pair of neutral Kr and Zr atoms in vacuum, lowest electronic state obtained, classical binary collision, repulsive part of the potential only, energy in the centre-of-mass frame by scalar-relativistic MP2 (remark: not checked against measurements) → σMT(E = 100 eV) 5.05 Å², σMT(E = 300 eV) 3.05 Å², σMT(E = 1000 eV) 1.58 Å², σMT(E = 3000 eV) 0.828 Å²
pair of neutral Pd and Pt atoms in vacuum, lowest electronic state obtained, classical binary collision, repulsive part of the potential only, energy in the centre-of-mass frame by scalar-relativistic LDA (remark: not checked against measurements) → σMT(E = 100 eV) 5.18 Å², σMT(E = 300 eV) 3.45 Å², σMT(E = 1000 eV) 2.04 Å², σMT(E = 3000 eV) 1.16 Å²
an isolated pair of neutral Co and Ir atoms, lowest electronic state found, classical scattering by the repulsive part of the potential, by centre-of-mass energy by scalar-relativistic ωB97M-V (remark: not checked against measurements) → σMT(E = 100 eV) 4.05 Å², σMT(E = 300 eV) 2.68 Å², σMT(E = 1000 eV) 1.58 Å², σMT(E = 3000 eV) 0.889 Å²
pair of neutral C and Si atoms in vacuum, lowest electronic state obtained, classical binary collision, repulsive part of the potential only, energy in the centre-of-mass frame by scalar-relativistic ωB97M-V (remark: not checked against measurements) → σMT(E = 100 eV) 1.80 Å², σMT(E = 300 eV) 0.897 Å², σMT(E = 1000 eV) 0.374 Å², σMT(E = 3000 eV) 0.135 Å²
pair of neutral Ti and Ta atoms in vacuum, lowest electronic state obtained, classical binary collision, repulsive part of the potential only, energy in the centre-of-mass frame by scalar-relativistic r²SCAN (remark: not checked against measurements) → σMT(E = 100 eV) 3.95 Å², σMT(E = 300 eV) 2.57 Å², σMT(E = 1000 eV) 1.47 Å², σMT(E = 3000 eV) 0.786 Å²
pair of neutral Cr and Co atoms in vacuum, lowest electronic state obtained, classical binary collision, repulsive part of the potential only, energy in the centre-of-mass frame by scalar-relativistic LDA (remark: not checked against measurements) → σMT(E = 100 eV) 2.86 Å², σMT(E = 300 eV) 1.82 Å², σMT(E = 1000 eV) 1.01 Å², σMT(E = 3000 eV) 0.529 Å²
pair of neutral Br and Os atoms in vacuum, lowest electronic state obtained, classical binary collision, repulsive part of the potential only, energy in the centre-of-mass frame by scalar-relativistic PBE0 (remark: not checked against measurements) → σMT(E = 100 eV) 4.84 Å², σMT(E = 300 eV) 3.17 Å², σMT(E = 1000 eV) 1.80 Å², σMT(E = 3000 eV) 0.997 Å²
pair of neutral Br and Te atoms in vacuum, lowest electronic state obtained, classical binary collision, repulsive part of the potential only, energy in the centre-of-mass frame by scalar-relativistic r²SCAN (remark: not checked against measurements) → σMT(E = 100 eV) 5.23 Å², σMT(E = 300 eV) 3.24 Å², σMT(E = 1000 eV) 1.79 Å², σMT(E = 3000 eV) 0.934 Å²
an isolated pair of neutral Xe and Tl atoms, lowest electronic state found, classical scattering by the repulsive part of the potential, by centre-of-mass energy by scalar-relativistic PBE0 (remark: not checked against measurements) → σMT(E = 100 eV) 6.30 Å², σMT(E = 300 eV) 4.06 Å², σMT(E = 1000 eV) 2.36 Å², σMT(E = 3000 eV) 1.31 Å²
pair of neutral P and Zn atoms in vacuum, lowest electronic state obtained, classical binary collision, repulsive part of the potential only, energy in the centre-of-mass frame by scalar-relativistic r²SCAN (remark: not checked against measurements) → σMT(E = 100 eV) 3.02 Å², σMT(E = 300 eV) 1.79 Å², σMT(E = 1000 eV) 0.931 Å², σMT(E = 3000 eV) 0.435 Å²
pair of neutral V and Au atoms in vacuum, lowest electronic state obtained, classical binary collision, repulsive part of the potential only, energy in the centre-of-mass frame by scalar-relativistic MP2 (remark: not checked against measurements; less sure, as one determinant describes the pair poorly) → σMT(E = 100 eV) 4.27 Å², σMT(E = 300 eV) 2.76 Å², σMT(E = 1000 eV) 1.57 Å², σMT(E = 3000 eV) 0.856 Å²
pair of neutral Ar and V atoms in vacuum, lowest electronic state obtained, classical binary collision, repulsive part of the potential only, energy in the centre-of-mass frame by scalar-relativistic LDA (remark: not checked against measurements) → σMT(E = 100 eV) 3.29 Å², σMT(E = 300 eV) 1.90 Å², σMT(E = 1000 eV) 0.936 Å², σMT(E = 3000 eV) 0.427 Å²
pair of neutral He and Be atoms in vacuum, lowest electronic state obtained, classical binary collision, repulsive part of the potential only, energy in the centre-of-mass frame by scalar-relativistic Hartree-Fock (remark: not checked against measurements) → σMT(E = 100 eV) 0.549 Å², σMT(E = 300 eV) 0.189 Å², σMT(E = 1000 eV) 0.0423 Å²
pair of neutral Ti and Ge atoms in vacuum, lowest electronic state obtained, classical binary collision, repulsive part of the potential only, energy in the centre-of-mass frame by scalar-relativistic r²SCAN (remark: not checked against measurements) → σMT(E = 100 eV) 3.70 Å², σMT(E = 300 eV) 2.22 Å², σMT(E = 1000 eV) 1.11 Å², σMT(E = 3000 eV) 0.566 Å²
an isolated pair of neutral Ar and Nb atoms, lowest electronic state found, classical scattering by the repulsive part of the potential, by centre-of-mass energy by scalar-relativistic ωB97M-V (remark: not checked against measurements) → σMT(E = 100 eV) 4.18 Å², σMT(E = 300 eV) 2.48 Å², σMT(E = 1000 eV) 1.25 Å², σMT(E = 3000 eV) 0.598 Å²
pair of neutral Al and Sr atoms in vacuum, lowest electronic state obtained, classical binary collision, repulsive part of the potential only, energy in the centre-of-mass frame by scalar-relativistic LDA (remark: not checked against measurements) → σMT(E = 100 eV) 3.91 Å², σMT(E = 300 eV) 2.13 Å², σMT(E = 1000 eV) 1.02 Å², σMT(E = 3000 eV) 0.472 Å²
pair of neutral N and As atoms in vacuum, lowest electronic state obtained, classical binary collision, repulsive part of the potential only, energy in the centre-of-mass frame by scalar-relativistic ωB97M-V (remark: not checked against measurements) → σMT(E = 100 eV) 2.40 Å², σMT(E = 300 eV) 1.36 Å², σMT(E = 1000 eV) 0.629 Å², σMT(E = 3000 eV) 0.275 Å²
pair of neutral P and V atoms in vacuum, lowest electronic state obtained, classical binary collision, repulsive part of the potential only, energy in the centre-of-mass frame by scalar-relativistic LDA (remark: not checked against measurements) → σMT(E = 100 eV) 3.03 Å², σMT(E = 300 eV) 1.84 Å², σMT(E = 1000 eV) 0.851 Å², σMT(E = 3000 eV) 0.380 Å²
an isolated pair of neutral Kr and Nb atoms, lowest electronic state found, classical scattering by the repulsive part of the potential, by centre-of-mass energy by scalar-relativistic PBE0 (remark: not checked against measurements) → σMT(E = 100 eV) 4.98 Å², σMT(E = 300 eV) 3.05 Å², σMT(E = 1000 eV) 1.59 Å², σMT(E = 3000 eV) 0.834 Å²
pair of neutral Mg and Hf atoms in vacuum, lowest electronic state obtained, classical binary collision, repulsive part of the potential only, energy in the centre-of-mass frame by scalar-relativistic MP2 (remark: not checked against measurements; less sure, as one determinant describes the pair poorly) → σMT(E = 100 eV) 3.81 Å², σMT(E = 300 eV) 2.20 Å², σMT(E = 1000 eV) 1.12 Å², σMT(E = 3000 eV) 0.565 Å²
pair of neutral Ni and In atoms in vacuum, lowest electronic state obtained, classical binary collision, repulsive part of the potential only, energy in the centre-of-mass frame by scalar-relativistic r²SCAN (remark: not checked against measurements) → σMT(E = 100 eV) 4.32 Å², σMT(E = 300 eV) 2.73 Å², σMT(E = 1000 eV) 1.47 Å², σMT(E = 3000 eV) 0.792 Å²
pair of neutral Co and Te atoms in vacuum, lowest electronic state obtained, classical binary collision, repulsive part of the potential only, energy in the centre-of-mass frame by scalar-relativistic PBE0 (remark: not checked against measurements) → σMT(E = 100 eV) 4.38 Å², σMT(E = 300 eV) 2.79 Å², σMT(E = 1000 eV) 1.51 Å², σMT(E = 3000 eV) 0.800 Å²
pair of neutral Mg and Xe atoms in vacuum, lowest electronic state obtained, classical binary collision, repulsive part of the potential only, energy in the centre-of-mass frame by scalar-relativistic LDA (remark: not checked against measurements) → σMT(E = 100 eV) 4.18 Å², σMT(E = 300 eV) 2.36 Å², σMT(E = 1000 eV) 1.18 Å², σMT(E = 3000 eV) 0.552 Å²
pair of neutral Te and La atoms in vacuum, lowest electronic state obtained, classical binary collision, repulsive part of the potential only, energy in the centre-of-mass frame by scalar-relativistic r²SCAN (remark: not checked against measurements) → σMT(E = 100 eV) 6.41 Å², σMT(E = 300 eV) 3.95 Å², σMT(E = 1000 eV) 2.16 Å², σMT(E = 3000 eV) 1.14 Å²
pair of neutral Se and Br atoms in vacuum, lowest electronic state obtained, classical binary collision, repulsive part of the potential only, energy in the centre-of-mass frame by scalar-relativistic LDA (remark: not checked against measurements) → σMT(E = 100 eV) 4.30 Å², σMT(E = 300 eV) 2.63 Å², σMT(E = 1000 eV) 1.43 Å², σMT(E = 3000 eV) 0.748 Å²
an isolated pair of neutral P and Sn atoms, lowest electronic state found, classical scattering by the repulsive part of the potential, by centre-of-mass energy by scalar-relativistic MP2 (remark: not checked against measurements) → σMT(E = 100 eV) 4.00 Å², σMT(E = 300 eV) 2.41 Å², σMT(E = 1000 eV) 1.27 Å², σMT(E = 3000 eV) 0.608 Å²
pair of neutral Cu and Ta atoms in vacuum, lowest electronic state obtained, classical binary collision, repulsive part of the potential only, energy in the centre-of-mass frame by scalar-relativistic CCSD(T) (remark: not checked against measurements; less sure, as one determinant describes the pair poorly) → σMT(E = 100 eV) 4.10 Å², σMT(E = 300 eV) 2.68 Å²
pair of neutral Zr and Re atoms in vacuum, lowest electronic state obtained, classical binary collision, repulsive part of the potential only, energy in the centre-of-mass frame by scalar-relativistic LDA (remark: not checked against measurements) → σMT(E = 100 eV) 4.64 Å², σMT(E = 300 eV) 3.19 Å², σMT(E = 1000 eV) 1.89 Å², σMT(E = 3000 eV) 1.05 Å²
pair of neutral Mo and Cd atoms in vacuum, lowest electronic state obtained, classical binary collision, repulsive part of the potential only, energy in the centre-of-mass frame by scalar-relativistic MP2 (remark: not checked against measurements) → σMT(E = 100 eV) 5.11 Å², σMT(E = 300 eV) 3.20 Å², σMT(E = 1000 eV) 1.83 Å², σMT(E = 3000 eV) 0.996 Å²
pair of neutral Cl and Hf atoms in vacuum, lowest electronic state obtained, classical binary collision, repulsive part of the potential only, energy in the centre-of-mass frame by scalar-relativistic r²SCAN (remark: not checked against measurements) → σMT(E = 100 eV) 4.14 Å², σMT(E = 300 eV) 2.54 Å², σMT(E = 1000 eV) 1.34 Å², σMT(E = 3000 eV) 0.692 Å²
pair of neutral C and Os atoms in vacuum, lowest electronic state obtained, classical binary collision, repulsive part of the potential only, energy in the centre-of-mass frame by scalar-relativistic LDA (remark: not checked against measurements) → σMT(E = 100 eV) 2.51 Å², σMT(E = 300 eV) 1.57 Å², σMT(E = 1000 eV) 0.797 Å², σMT(E = 3000 eV) 0.375 Å²
an isolated pair of neutral Sc and Y atoms, lowest electronic state found, classical scattering by the repulsive part of the potential, by centre-of-mass energy by scalar-relativistic CCSD(T) (remark: not checked against measurements) → σMT(E = 100 eV) 4.19 Å², σMT(E = 300 eV) 2.52 Å², σMT(E = 1000 eV) 1.29 Å²